Calculations on the Σ27 (552)[1-10] symmetric tilt grain boundary in fcc Ir with r²SCAN + Landauer transport (remark: this method missed its lab check) yield a RA product of 0.645 fΩ m², a mean reflection coefficient for electrons of 56.1 % and a Landauer conductance per unit area of 0.8686 ×10¹⁵ S/m².